Calculated properties

HSE06 hybrid DFT run on BaMgSi [Pnma, orthorhombic], temperature: 60 finished: c-axis κl at T = 60 K obtained by solving the BTE at the HSE06 level = 19.17 W/(m·K)